RPBE on r2SCAN+rVV10 geometries predicts that a shorted capacitor of wurtzite AlN (0001) between Pt(111) electrodes (8 cation planes thick, fcc Pt strained to fit the film, abrupt single-domain model, with 2/3 N added for each outermost cation at its top interface, polarized away from the top interface) (remark: not checked against measurements; an electrode reconstructed; an electrode reconstructed in the reference capacitor; includes any change in the interface's reconstruction) has a ΔE vs. the stoichiometric interface (ref. N$_2$, 0 K, uncorrected) of 1.57 eV per N added.

LDA on r2SCAN+rVV10 geometries predicts that a ferroelectric o-phase (Pca21) HfO$_2$ (111) layer between two grounded Ru (0001) contacts (6 cation planes thick, hcp Ru strained to fit the film, abrupt single-domain model, polarization counted from cubic fluorite, with 1/2 N added for each outermost cation at its top interface, polarized toward the top interface) (remark: not checked against measurements; includes any change in the interface's reconstruction) has a ΔE vs. the stoichiometric interface (ref. N$_2$, 0 K, uncorrected) of -1.45 eV per N added.